* CsMnS2 (C2/m): r²SCAN with spin–orbit coupling μ_orb of Mn (spins ∥ [1 0 −0.88]) -0.003 μB, μ_orb of Mn (spins ∥ [0.42 0 1]) 0.008 μB
* MnRu (Pnma): r²SCAN with spin–orbit coupling magnetic anisotropy energy density 0.69 MJ/m³, E_MCA 0.12 meV per magnetic atom
* Cs2PdH4 (P42/mnm), p-type transport: HSE06 with spin–orbit coupling (remark: The holes are so heavy that they may hop rather than move in bands, which the calculation assumes) Seebeck coefficient at 900 K and a carrier concentration of 1e+18 cm⁻³ 882 μV/K, Seebeck coefficient at 900 K and a carrier concentration of 1e+19 cm⁻³ 683 μV/K, Seebeck coefficient at 900 K and a carrier concentration of 1e+20 cm⁻³ 485 μV/K, Seebeck coefficient at 900 K and a carrier concentration of 1e+21 cm⁻³ 285 μV/K
* ZrSiTe (zirconium silicon telluride) (P4/nmm), p-type transport: HSE06 with spin–orbit coupling Seebeck coefficient at 900 K and a carrier concentration of 1e+18 cm⁻³ -9 μV/K, Seebeck coefficient at 900 K and a carrier concentration of 1e+19 cm⁻³ -9 μV/K, Seebeck coefficient at 900 K and a carrier concentration of 1e+20 cm⁻³ -9 μV/K, Seebeck coefficient at 900 K and a carrier concentration of 1e+21 cm⁻³ 2 μV/K
* α-ZnP2O6 (C2/c), N on O's site, site 8f at 0.15 0.49 0.46, in the growth that favours it most: r²SCAN with HSE06 band edges (remark: further charges may be stable) E_form (E_F at midgap) 1.38 eV
* La2FeC4 (Ibam): DFT-r2SCAN (remark: With all its spins parallel, the crystal lies 82 meV per spin above this order in r2SCAN, which is far less than in the model. So its spins don't follow the model, and none of these values can be relied on) Curie-Weiss temperature θ_CW -1150 K
* Mg2Au2Zn (Immm), 197Au Mössbauer effect: DFT-r2SCAN ΔE_Q(Au) 2.74 mm/s, principal EFG component V_zz at the Au site 23.6 ×10²¹ V/m², Au quadrupolar asymmetry parameter η_Q 0.76
* Cr3Fe2Si2 (R3m): r²SCAN with spin–orbit coupling magnetic anisotropy energy density -0.51 MJ/m³, E_MCA -0.050 meV per magnetic atom